First-principles data

* PtNi$_{15}$ (space group P$\bar{6}$m2, No. 187): PBEsol density of states within about 0.4 eV of the Fermi level 1.662 states/eV per atom, spin polarisation near the Fermi level -64.85 %, largest spin moment on one atom 0.680 μB